Computed values

Formula; Symmetry; Theory; Theoretical density [g/cm3]; avg. NN distance rNN [angstrom]; a-axis lattice constant [angstrom]
InTaF6; Fm-3m; r2SCAN; 3.309; 2.016; 9.369